{"compound": "non-crystalline In–Ga–Zn oxide with [In]:[Ga]:[Zn] = 3:1:1", "system": "O atom (bonded to 3 In and 1 Zn; 3.59 Å from the defect) at interstitial H (charge -1; as a hydroxyl; nearest metals In at 2.5 Å, Zn at 2.7 Å, In at 2.7 Å, In at 2.8 Å and Zn at 3.1 Å)", "method": "HSE06 on r2SCAN geometries", "remark": "such values missed their lab check; a learned potential made the glass; it may ionize in a larger cell; metals trap two of the electrons, and in HSE06 such forms are almost never as stable as charge +1", "oxygen-17 quadrupolar coupling C_Q [MHz]": 2.18}
{"compound": "non-crystalline In–Ga–Zn oxide with [In]:[Ga]:[Zn] = 1:2:1", "system": "O atom (bonded to 3 In and 1 Ga; 3.30 Å from the defect) at interstitial H (charge -1; as H on metal; nearest metals Zn at 1.7 Å, Ga at 1.9 Å, Zn at 2.6 Å, Ga at 2.9 Å and In at 3.0 Å)", "method": "HSE06 on r2SCAN geometries", "remark": "such values missed their lab check; a learned potential made the glass; usually not the lowest form at this charge; includes a lasting rearrangement of the glass", "oxygen-17 quadrupolar coupling C_Q [MHz]": -3.20}
{"compound": "amorphous InGaZnO4 of low density (5.53 g/cm³)", "system": "O atom (bonded to 1 Ga and 2 Zn at 1.91 to 1.97 Å), defect-free, quenched sample 2", "method": "HSE06 on r2SCAN geometries", "remark": "such values missed their lab check; a learned potential made the glass", "oxygen-17 quadrupolar coupling C_Q [MHz]": -3.52}
{"compound": "amorphous In-Zn oxide (In:Zn = 2:1)", "system": "O atom (bonded to 3 In; 2.48 Å from the defect) at an O vacancy holding two H (charge +2; as one H on metal and a hydroxyl; the missing O was bonded to 2 In and 2 Zn; nearest metals In at 2.0 Å, Zn at 2.1 Å, In at 2.7 Å, Zn at 3.3 Å and Zn at 3.4 Å)", "method": "r²SCAN", "remark": "such values missed their lab check; a learned potential made the glass", "oxygen-17 quadrupolar coupling C_Q [MHz]": 4.52, "ηQ": 0.24}
{"compound": "non-crystalline In–Ga–Zn oxide with [In]:[Ga]:[Zn] = 4:2:3", "system": "O atom (bonded to 2 In and 1 Ga; 2.62 Å from the defect) at an O vacancy holding two H (charge +2; as one H on metal and a hydroxyl; the missing O was bonded to 1 In, 1 Ga and 2 Zn; nearest metals Ga at 1.8 Å, Zn at 2.1 Å, In at 2.5 Å, Zn at 2.9 Å and Zn at 3.5 Å)", "method": "LAK on r2SCAN geometries", "remark": "such values missed their lab check; a learned potential made the glass", "oxygen-17 quadrupolar coupling C_Q [MHz]": -3.90}
{"compound": "non-crystalline In–Ga–Zn oxide with [In]:[Ga]:[Zn] = 3:2:1", "system": "O atom (bonded to 4 In; 3.59 Å from the defect) at interstitial H (charge -1; as a hydroxyl; nearest metals Ga at 2.4 Å, In at 2.8 Å, In at 2.9 Å, In at 3.1 Å and Ga at 3.1 Å)", "method": "LAK on r2SCAN geometries", "remark": "such values missed their lab check; a learned potential made the glass; metals trap two of the electrons, and in HSE06 such forms are almost never as stable as charge +1; includes a lasting rearrangement of the glass", "oxygen-17 quadrupolar coupling C_Q [MHz]": 4.21}
{"compound": "non-crystalline In–Ga–Zn oxide with [In]:[Ga]:[Zn] = 3:1:2", "system": "O atom (bonded to 3 In and 1 Zn; 3.47 Å from the defect) at interstitial H (charge -1; as a hydroxyl; nearest metals Zn at 2.5 Å, Ga at 2.6 Å, Zn at 2.6 Å, Zn at 2.6 Å and In at 2.7 Å)", "method": "r²SCAN", "remark": "such values missed their lab check; a learned potential made the glass; it may ionize in a larger cell; metals trap two of the electrons, and in HSE06 such forms are almost never as stable as charge +1; includes a lasting rearrangement of the glass", "oxygen-17 quadrupolar coupling C_Q [MHz]": -3.09, "ηQ": 0.62}
{"compound": "indium gallium oxide (amorphous, 2 In per 1 Ga)", "system": "O atom (bonded to 3 In and 1 Ga; 2.87 Å from the defect) at interstitial H (charge -1; as H on metal; nearest metals In at 1.8 Å, In at 2.2 Å, Ga at 2.3 Å, In at 2.6 Å and Ga at 3.5 Å)", "method": "HSE06 on r2SCAN geometries", "remark": "such values missed their lab check; a learned potential made the glass; usually not the lowest form at this charge", "oxygen-17 quadrupolar coupling C_Q [MHz]": 3.42}